We ran r²SCAN on r²SCAN+rVV10 geometries on a freestanding Hf₀.₅Zr₀.₅O₂ membrane with (101) faces and 8 cation layers, derived from the polar oIII polymorph (Pca2_1) (c-axis polarization, alternating hafnium and zirconium planes, H₂O uptake of 3 per 37 Å² per side) (remark: not checked against measurements; includes the effect of the field from its faces' net charge; it may have no barrier to the lower form; only metastable) and found that its surface excess energy per unit area relative to the parent crystal and gaseous H₂O at 0 K, averaged over both sides is 0.043 J m⁻² and its relative energy (references: bulk monoclinic P21/c and free H₂O, 0 K) is 67.0 meV per cation.
When a free-standing (001) slab of tetragonal (P42/nmc) ZrO₂ with 6 cation layers (indexed with a = 3.6 Å, b = 3.6 Å, c = 5.2 Å, coverage of 1 HCl per 26 Å² on each surface) is calculated with HSE06 on r²SCAN+rVV10 geometries (remark: not checked against measurements; the film left that phase as it relaxed, and what it became depends on the search), the surface excess energy per unit area relative to the parent crystal and gaseous HCl at 0 K, averaged over both sides is 0.238 J m⁻², the relative energy (references: bulk monoclinic P21/c and free HCl, 0 K) is 159.2 meV per cation and the binding energy per adsorbed HCl relative to the pristine film (negative for favorable binding) is -1.670 eV.
When a freestanding HfO₂ membrane with (001) faces and 6 cation layers, derived from the polar oIII polymorph (Pca2_1) (polar c axis, 1 NH₃ adsorbed on each surface per 26 Å² cell, surfaces labeled by the as-cut polarization) is calculated with PBEsol on r²SCAN+rVV10 geometries (remark: not checked against measurements; the film left that phase as it relaxed, and what it became depends on the search), the surface excess energy per unit area relative to the parent crystal and gaseous NH₃ at 0 K, averaged over both sides is 0.821 J m⁻² and the relative energy (references: bulk monoclinic P21/c and free NH₃, 0 K) is 283.7 meV per cation.